Computed values

Within r2SCAN+rVV10, a surface Mo atom (bonded to 2 O and 10 Mo, and to Cl of the adsorbate; 1.1 Å below the adsorbate-free surface's top heavy atom; one of 2 alike) beside the adsorbed product of the step HfCl4 → HfCl3* + Cl* on p(2×1)-O/Mo(110) (0.5 ML, threefold hollow) (coverage 0.89 per nm²) (remark: the product may have lower forms) is found to have a d_min(Mo–O) of 2.03 Å, a longest Mo–O bond length of 2.08 Å, a minimum bond distance r_min(Mo–Mo) of 2.60 Å, a largest bonded Mo–Mo distance of 3.20 Å and a molybdenum–chlorine bond distance to the adsorbate of 2.86 Å.

A Mo atom (in MoO2; bonded to 2 O, and to N of the surface) of the adsorbed product of the step MoO2Cl* → MoO2* + Cl* (earlier: MoO2Cl2 dissociates at its bond to Cl) on bare TiN(100) (coverage 0.86 per nm²) was studied in r2SCAN+rVV10 (remark: the product may have lower forms), where its d_min(Mo–O) equals 1.84 Å, its longest Mo–O bond length equals 1.85 Å, its r(Mo_ads–N_surf) equals 1.90 Å and its z coordinate relative to the highest non-hydrogen atom of the slab without adsorbate equals 1.8 Å.

A Mo atom (bonded to 2 O and 2 Cl, and to O of the surface) of intact adsorbed MoO2Cl2 on Ir(111) with a quarter monolayer of O adsorbed at fcc hollows in a (2×2) pattern (coverage 0.98 per nm²) was studied in r2SCAN+rVV10 (remark: a bond of the surface opens), where its d_min(Mo–O) equals 1.68 Å, its longest Mo–O bond length equals 1.81 Å, its d_Mo-Cl equals 2.47 Å, its r(Mo_ads–O_surf) equals 1.81 Å and its z coordinate relative to the highest non-hydrogen atom of the slab without adsorbate equals 1.6 Å.